Simulation summary

r2SCAN run on RbGeIO6 (No. 149) finished: highest polar LO phonon frequency = 746 cm-1
r2SCAN + spin-orbit coupling run on Ag2HgSnSe3S (No. 8), CB electrons (remark: The undoped crystal's own electrons and holes change the coefficient by 10 μV/K or more up to 10¹⁸ per cm³ at 600 K and up to 10¹⁹ at 900 K, and the second set's often at heavier doping and lower temperature too. Those values hang on the gap, and on giving electrons and holes the same relaxation time. r2SCAN usually makes a gap too narrow. HSE06 gives these bands a gap of 0.57 eV) finished: S (600 K, doping 1e+18 cm⁻³) = -104 uV/K, S (600 K, doping 1e+19 cm⁻³) = -108 uV/K, S (600 K, doping 1e+20 cm⁻³) = -50 uV/K
r2SCAN run on Sr2LaSbO6 (P21/c), at 600 K finished: a-axis phonon thermal conductivity κph = 1.4 W/(m K), lattice thermal conductivity along [010] = 1.4 W/(m K), lattice thermal conductivity along the c axis = 1.4 W/(m K)
r2SCAN+rVV10 run on InS (indium monosulfide) (No. 160), at 600 K finished: phonon frequency at which cumulative κ_lat reaches 50% of the total = 49 cm-1, phonon frequency at which cumulative κ_lat reaches 90% of the total = 90 cm-1